DFT results

Within r2SCAN+rVV10, the reaction O-H* + ZnEt2 → O-ZnEt* + C2H6 (first ligand exchange) on β-Si₃N₄ (0001) surface with OH and NH densities of 6.0 and 6.0 nm⁻², respectively (1.50 nm² cell) (remark: this method missed its lab check on barriers) is found to have an activation energy from the adsorbed state of 0.78 eV, a saddle-point energy relative to the separated reactants of 0.16 eV, a reverse barrier from the adsorbed products of 1.78 eV and an overall reaction barrier, maximum energy rise from any state to a subsequent state, including product desorption of 0.78 eV.

Within rev-vdW-DF2, the surface reaction Al(Me-amd)(CH₃)(ads) → Al(Me-amd)(ads) + CH₃(ads) on RuAl(110) (Al/Ru termination) (Me-amd: N,N'-dimethylacetamidinate) is found to have a breaking Al-C bond distance at the TS of 2.39 angstrom, an imaginary frequency of the transition state (magnitude, rigid slab) of 73 cm^-1, a net Bader charge of the adsorbate at the transition state of 0.78 e and a ΔE_ZPE‡ for the forward reaction of -0.02 eV.

the gas-phase ion-pair formation e⁻ + Co(CF3)(CO)4 → Co(CF3)(CO)3⁻ + CO⁺ + e⁻ was studied in PBE0-D3(BJ)//ωB97X-D3(BJ) (remark: not checked against measurements; the double hybrid and the other functionals disagree), where its thermodynamic energy threshold E_thr at 0 K equals 13.02 eV.

The etch step CF3I(g) → CF3 (on 1 O) + I (on 1 Al), with the surface's O-Al and O-Al formed (CF3I breaking its C-I bond) on bare α-Al2O3(0001) (1.37 nm² cell) was studied in r2SCAN+rVV10 (remark: the saddle may be that of another motion), where its scissile I–C bond length in the transition structure equals 3.76 angstrom.

Within ωB97M-V/SMD//B3LYP-D4 with no outer waters, the aqueous conversion of [Te(HO2)2(OH)2(H2O)] (distorted square pyramidal, singlet, ligand bound by 2 O, protonated at O ×2) to [Te(HO2)2(OH)2] (seesaw, singlet, ligand bound by 2 O, protonated at O ×2) (balanced by liquid water; ligand, in any protonation state: peroxide) (remark: not checked against measurements) is found to have a Gibbs energy change under standard-state conditions at 25 °C of -6.9 kJ/mol.

Within HSE06, a Pt substitutional on Ta (PtTa) in ferroelectric lithium tantalate (with the pure elements as reservoirs) (remark: a hybrid suits this metal reservoir poorly; not checked against measurements) is found to have a defect formation energy at the valence band maximum (q = -1) of 12.11 eV, a defect formation energy at the valence band maximum (q = -2) of 16.34 eV and a defect formation energy at the valence band maximum (q = -3) of 20.76 eV.

Within ωB97M-V/SMD//B3LYP-D4, the aqueous reaction SiH2F(SiH3) + NH2OH → SiH2F(ONH2) + SiH4 (undissociated molecules at 1 mol/L in pure water, no explicit solvent) (remark: checked against only a few measurements) is found to have a reaction free energy at 25 °C of -107.4 kJ/mol and a reaction energy (electronic, no ZPE or thermal corrections) of -105.7 kJ/mol.

Within r2SCAN+rVV10, the band of the Si-H stretch of SiH bonded to two N and O (one mode per cell) at the reacting site after the step Hf-O-H* + SiH(NMe2)3 → Hf-O-SiH(NMe2)2* + HNMe2 (earlier: HfCl4 binds at O-H and loses Cl as HCl, then H2O replaces the grafted group's Cl with OH, releasing HCl (three times)) on α-cristobalite SiO2(101) with 4.9 single silanols per nm² (1.6 nm² cell) (remark: such values missed their lab check in r2SCAN+rVV10; the product may have lower forms) is found to have a ν̃_harm of 2223 cm^-1, a fundamental frequency in the Morse oscillator model of 2146 cm^-1 and an ω_harm (D in place of H) of 1600 cm^-1.

diffusion of the Si self-interstitial along the coincidence interface of tetragonal MoSi2(110) with Ti(0001) (matched at 4:9 surface cells, rotated by 0.1°, Ti strained by 2.8% and 2.5%) was studied in RPBE (remark: the same calculation in r2SCAN missed its lab check; an idealized interface; metastable, as the host can rebuild around the defect; the defect probably lies lower away from the interface), where its migration barrier in the easiest direction minus the bulk's, plus the segregation energy equals -3.52 eV.

Within ωB97M-V/SMD//B3LYP-D4 with no outer waters, the [Fe(C₂H₃N₃)₂(H₂O)₄]²⁺ complex in water (octahedral, quintet, ligand bound by 2 ring N, protonated at ring N ×2; ligand, in any protonation state: 1,2,4-triazole) is found to have a net atomic charge of iron from intrinsic atomic orbitals of 1.41 e, a mean intrinsic atomic orbital charge per 1,2,4-triazole ligand of 0.17 e, an average H2O ligand charge (IAO) of 0.06 e, a highest IAO charge on any H atom of 0.434 e and a spin population on Fe of 3.78.

A Ta–vacancy defect pair (TaHf–VZr) in HfZrO₄ (HZO) (Pc) (an ordered alloy, in its lowest form at each charge) was studied in HSE06 (remark: its two charges lie on unlike sites or axes; not checked against measurements), where its CTL (-1/-3) referenced to the valence band edge, cell volume changed hydrostatically by -1.5% equals 1.871 eV, its CTL (-1/-3) referenced to the valence band edge, cell volume changed hydrostatically by +1.5% equals 1.773 eV, its ε(-1/-3) − E_VBM at -2% biaxial (001) strain equals 1.972 eV, its ε(-1/-3) − E_VBM at +2% biaxial (001) strain equals 1.665 eV, its thermodynamic transition level ε(-1/-3) relative to the valence band maximum, uniaxial stress along [100] giving -1% strain equals 1.835 eV and its thermodynamic transition level ε(-1/-3) relative to the valence band maximum, uniaxial stress along [100] giving +1% strain equals 1.803 eV.

The recoil ejection of Ti from the surface of initially bare TiN(100), then modified (N replaced by 2 O: 11.2 per nm²) (kick along the outward normal to the Ti atom, which has 5 Ti-O bonds to the surface and lies 0.44 Å below the highest atom, 0.71 nm² cell at 0 K) was studied in r2SCAN+rVV10 on r2SCAN geometries (remark: not checked against measurements; the free atom's calculated spin isn't the real one's), where its frozen-geometry removal energy E_rem of neutral Ti equals 13.28 eV.

The reaction O-H* + SiH2Cl2 → O-SiH2Cl* + HCl (first ligand exchange) on amorphous InGaZnO4 with 6.9 OH per nm² (1.16 nm² cell) was studied in r2SCAN+rVV10 (remark: not checked against measurements; one patch of a glass that a learned potential made), where its binding energy of the reactant to the surface (negative if bound) equals -1.11 eV, its E(separated products) − E(separated reactants) equals -0.42 eV, its energy of reaction ΔE_r at the most favourable site studied (reactants and products both separated) equals -0.66 eV, its ΔE (separated reactants → adsorbed products, before desorption) equals -0.97 eV and its desorption energy of the gas-phase product equals 0.55 eV.

Within r2SCAN ΔSCF on HSE06 geometries, an O atom (bonded to 2 Si at 1.61 Å with an angle of 146°; 3.5 Å from the defect's centre; 5.0 Å into the amorphous SiO2 from the interface) at an O vacancy (charge 0; 3.4 Å into the amorphous SiO2 from the interface) in a stack of SiO₂ on (110)-oriented Si₀.₇₅Ge₀.₂₅ strained to match the silicon lattice (remark: atoms' shifts narrowly missed their lab check; one small model of the interface) is found to have a change in the same atom's O 1s binding energy on introducing the defect of -0.12 eV.

Within PBEsol ΔSCF on r2SCAN+rVV10 geometries, an N atom (bonded to H and 2 C, and to Hf of the surface) of intact adsorbed HNEtMe on amorphous HfO₂ with 6.7 OH groups/nm² (coverage 0.84 per nm²) (remark: not checked against measurements; one small patch, and a learned potential made the glass) is found to have a core-level N 1s binding-energy shift (relative to N bonded to H and 2 C in gaseous HNEtMe) of -0.22 eV.

Hf diffusing by the vacancy mechanism in Re (rhenium) (P6₃/mmc) (on Re's site, paired with a vacancy of Re) was studied in optB86b-vdW on r2SCAN geometries (remark: the same calculation in r2SCAN missed its lab check on differences between solutes), where its activation energy for diffusion including vacancy formation, thermal equilibrium vacancies equals 4.54 eV and its Q at fixed vacancy concentration equals 1.20 eV.